DFT results

transition-state theory on optB88-vdW//r2SCAN+rVV10 gives the reaction SiMe3Cl → C3H8ClSi* + H* (by C-H scission; SiMe3Cl = chlorotrimethylsilane) on pristine Cu(111) (0.88 nm² supercell, gas pressure 10 Pa) (remark: r2SCAN+rVV10 missed its lab check on sticking probabilities; assumes that the H is carried off) a log₁₀ of the net reaction rate per surface site (s⁻¹) at 150 °C, side reactions ignored of -10.4, a log₁₀ of the net reaction rate per surface site (s⁻¹) at 250 °C, side reactions ignored of -8.3, a log₁₀ of the net reaction rate per surface site (s⁻¹) at 350 °C, side reactions ignored of -6.9 and a log₁₀ of the net reaction rate per surface site (s⁻¹) at 450 °C, side reactions ignored of -5.8. transition-state theory on rev-vdW-DF2//r2SCAN+rVV10 predicts that the reaction MoCl5 → MoCl4* + Cl* at a full inhibitor layer of 2,2,6,6-tetramethyl-3,5-heptanedione (enol) (bound by Hthd → C11H19O2* + ½ H2; 1.3 per nm²) on pristine Mo(110) (1.54 nm² supercell, gas pressure 10 Pa) (remark: not checked against measurements; an upper limit; its electronic state is in doubt; other bonds change too; with estimated vibrations) has a log₁₀ of the net reaction rate per surface site (s⁻¹) at 250 °C, side reactions ignored of 4.1, a log₁₀ of the net reaction rate per surface site (s⁻¹) at 400 °C, side reactions ignored of 4.1 and a log₁₀ of the net reaction rate per surface site (s⁻¹) at 550 °C, side reactions ignored of 4.0. transition-state theory on r2SCAN+rVV10 predicts that the reaction N-H* + MoOF4 → N-MoF4(OH)* on a-Si3N4 with 4.3 NH2/nm² and 4.3 NH/nm² (1.16 nm² supercell, gas pressure 10 Pa) (remark: this method missed its lab check on sticking probabilities; a higher saddle may lie on the way; an electron probably moves on adsorption; its edge-sharing tetrahedra may be unusually reactive; one patch of a glass that a learned potential made; the product can fall back, so it assumes a further step that takes 1 s; the saddle may be that of another motion; the slab has a lower form; with estimated vibrations) has a log₁₀ of the net reaction rate per surface site (s⁻¹) at 150 °C, side reactions ignored of -14.0, a log₁₀ of the net reaction rate per surface site (s⁻¹) at 250 °C, side reactions ignored of -11.4, a log₁₀ of the net reaction rate per surface site (s⁻¹) at 350 °C, side reactions ignored of -10.9 and a log₁₀ of the net reaction rate per surface site (s⁻¹) at 450 °C, side reactions ignored of -11.1. transition-state theory on ωB97M-V//r2SCAN+rVV10 predicts that the reaction Hf(NMe2)4 → HfC8H24N4(H)* (in which the surface's O-H bond parts, with what it took from the surface in brackets; Hf(NMe2)4 = tetrakis(dimethylamido)hafnium) at a full inhibitor layer of iodoethane (bound by EtI → C2H5* + I*; 1.7 per nm²) on amorphous HfO2 with 6.7 OH per nm² (1.19 nm² cell, gas at 10 Pa) (remark: not checked against measurements; crowded by its periodic images; from a constrained structure, not a true saddle; one patch of a glass that a learned potential made; other bonds change too; the product can fall back, so it assumes a further step that takes 1 s; with estimated vibrations) has a log₁₀ of the net reaction rate per surface site (s⁻¹) at 150 °C, side reactions ignored of 4.0, a log₁₀ of the net reaction rate per surface site (s⁻¹) at 250 °C, side reactions ignored of -0.2 and a log₁₀ of the net reaction rate per surface site (s⁻¹) at 350 °C, side reactions ignored of -3.5.